DFT results

N,Cl-codoped polar orthorhombic ZrO2 (Pca2_1) with N on 3.12% and Cl on 3.12% of the anion sites, zero stress, Zr32O60N2Cl2 supercell, single domain, axis 1 ∥ long axis, axis 3 ∥ P (fluorite reference) | r2SCAN+rVV10 (remark: not checked against measurements) | stiffness coefficient C44: 81 GPa | stiffness coefficient C55: 84 GPa | stiffness coefficient C66: 117 GPa
Hf0.5Zr0.5O2:Ti (Pca2₁, Ti on 12.5% of cation sites), (111)-oriented film, ε = +2% (biaxial), one Hf14Zr14Ti4O64 special quasirandom structure, monodomain, x1 along the long cell axis, x3 along P referenced to fluorite | r2SCAN meta-GGA (remark: not checked against measurements) | stiffness coefficient C44: 75 GPa | stiffness coefficient C55: 9 GPa | stiffness coefficient C66: 81 GPa
polar orthorhombic (Pca21) ZrO2 with Sc on 12.5% of the cation sites and W on 6.25% of the cation sites, stress-free, one quasi-random Zr26Sc4W2O64 cell, single domain, axis 1 the long one and 3 along the polarization as counted from fluorite | HSE06 hybrid DFT (remark: not checked against measurements) | stiffness coefficient C44: 82 GPa | stiffness coefficient C55: 63 GPa | stiffness coefficient C66: 104 GPa
polar orthorhombic (Pca21) HfO2 with La on 6.25% of the cation sites and compensating vacancies on 1.56% of the O sites, (111) film at +3% biaxial strain, one quasi-random Hf30La2O63 cell, single domain, axis 1 the long one and 3 along the polarization as counted from fluorite | DFT-LDA (remark: not checked against measurements) | stiffness coefficient C44: 76 GPa | stiffness coefficient C55: 45 GPa | stiffness coefficient C66: 82 GPa
Y/P co-substituted Pca2₁ HfO2 (Y on 6.25% of cation sites, P on 6.25% of cation sites), mechanically free, single Hf28Y2P2O64 SQS, monodomain, long axis as 1, polarization as 3, sign of P taken from the fluorite reference | r2SCAN meta-GGA (remark: not checked against measurements) | stiffness coefficient C44: 58 GPa | stiffness coefficient C55: 43 GPa | stiffness coefficient C66: 78 GPa
Hf0.5Zr0.5O2:Zn (Pca2₁, 3.12% cation-site substitution, 1.56% of O sites vacant for charge balance), (111)-oriented film, ε = +2% (biaxial), one Zr16Hf15ZnO63 special quasirandom structure, monodomain, x1 along the long cell axis, x3 along P referenced to fluorite | r2SCAN+rVV10 (remark: not checked against measurements) | stiffness coefficient C44: 76 GPa | stiffness coefficient C55: 64 GPa | stiffness coefficient C66: 101 GPa